Simulation summary

Fr$_3$LuO$_8$P$_2$ [P$\bar{3}$m1] by r²SCAN → nearest neighbours (P–O) 1.53 Å, nearest neighbours (Lu–O) 2.22 Å, nearest neighbours (Fr–O) 3.11 Å
BaGa2SnSe6 [C2/c] by HSE06 → theoretical band gap 1.53 eV; vs measured: BaGa2SnSe6 (trigonal, R3): band gap 1.95 eV
monoclinic GaAuV [C2/m, No. 12] by r²SCAN → sizes of spin moments (with spin-orbit coupling, V) 1.79 μB
hexagonal MnSc<sub>6</sub>Sb<sub>2</sub> [P-62m, No. 189] by r²SCAN → states at Fermi level with spin-orbit coupling 0.46 per eV per atom